According to r2SCAN meta-GGA, Nb3MnRu4 (Pmmm, #47) has a bulk elastic modulus of 232 GPa.
At the r2SCAN+rVV10 level, Nb2PtSe4S2 (C2/m, #12) shows a bulk elastic modulus of 44 GPa.